formula & space group & functional & remark & energy relative to the P63/mmc phase [meV per atom] \\
\hline
BN & Fmm2 & PET-OMat-S (machine-learned potential) & doubtful: it includes the strain energy of another functional's geometry & -7.37 \\